DFT results

When CsCl-type IrGa (Pm-3m) is calculated with r2SCAN, the computed electronic band gap is 0.00 eV.
We ran r2SCAN on Sb substituting for Te in HfZrSe3Te (P3m1) (1 in 4) and found that its electronic DOS in a window of about ±0.4 eV centered on the Fermi energy is 0.192 states/eV per atom.